When InZnPt2Mg2 in P-4m2 is calculated with r2SCAN+D3(BJ)-ATM (remark: doubtful), the density of states within about 0.4 eV of the Fermi level is 0.385 states/eV per atom and the energy of mixing from MgPtIn and MgPtZn in the F-43m structure is 25.86 meV/atom.
We ran DFT (PBEsol) on Ti5Si in Cmmm (remark: doubtful: it relaxed to a cell whose proportions differ from the given one's by over 8%) and found that its density of states within about 0.4 eV of the Fermi level is 1.327 states/eV per atom.
When the (11-20) surface of SrNi2F6 in P-31m (7.8 Å film) is calculated with HSE06 hybrid DFT, the largest spin moment on one atom is 1.796 μB.
We ran r2SCAN+rVV10 on the neutral C self-interstitial (C(i)) in AlTi4SiC2 in P-6m2 (32-atom simulation cell) and found that its density of states within about 0.4 eV of the Fermi level is 0.412 states/eV per atom.
We ran r2SCAN+SOC on the (110) surface plane of ordered Zr0.8Ti0.2In in P4/mmm (film thickness 8.7 Å) (remark: doubtful: it includes the strain energy of another functional's geometry) and found that its surface energy is 1.34 J/m2.
When a neutral vacancy on the Si sublattice (V(Si)) (site 3 of 3) in NiScSi3 in Cmmm (50-atom simulation cell) is calculated with r2SCAN meta-GGA, the mean outward shift of the defect site's first shell of neighbours is -0.141 Å and the largest shift of a host atom is 0.188 Å.
We ran DFT (PBEsol) on Ni4Ti2Hf2Si3Ge in Cm and found that its volume is 15.0 Å³/atom.
When a neutral H interstitial in MgMoFe4 in F-43m (24-atom cell) is calculated with DFT (PBEsol) (remark: doubtful), the density of states within about 0.4 eV of the Fermi level is 0.982 states/eV per atom, the spin polarisation near the Fermi level is -7.45 %, the net spin moment of the cell is 21.99 μB and the largest spin moment on one atom is 1.650 μB.
When the (010) surface plane of Eu2CN2Cl2 in C2/m (film thickness 10.3 Å) is calculated with r2SCAN meta-GGA, the electron affinity is 1.51 eV.
When an Ag-on-Mo substitution (Ag(Mo)) in MoWTaP3 in P-6m2 (1 in every 6 substituted) is calculated with rev-vdW-DF2, the density of states within about 0.4 eV of the Fermi level is 0.411 states/eV per atom.
When Zn2Y2Ca in P4/mbm is calculated with DFT (PBEsol), the volume is 25.0 Å³/atom.
We ran r2SCAN meta-GGA on the (11-20) surface plane of CuMgNaF6 in P312 (film thickness 10.3 Å) (remark: doubtful: the run may have ended in a false, metastable or unconverged electronic or spin state) and found that its theoretical band gap is 1.11 eV.